PET-OMAD-S (machine-learned potential) run on InGaSe2 (I4/mcm), on the lattice of InGaTe2 finished: lowest optical phonon at the zone centre (negative if imaginary) = -40.25 cm⁻¹